Simulation summary

In2AsSb [Pmn21] by PET-OMat-S (machine-learned potential) → bulk modulus 42 GPa
cesium silver cobalt fluoride Cs2AgCoF6 [Fm-3m] by DFT-PBEsol → average volume per atom 16 Å^3/atom
HfZrTi2Ge4Si4 [C222], uniaxial strain ∥ [010]: +1.5%, transverse dimensions constant by DFT-r2SCAN → average nearest-neighbor distance 2.655 angstrom, minimum distance from Ti to its nearest neighbors 2.683 angstrom, maximum distance from Ti to its first-shell neighbors 2.965 angstrom
Hf2Si3C5 [R3m], under biaxial strain of +1% in the (0001) plane by PET-OMat-S (machine-learned potential) → average volume per atom 13 Å^3/atom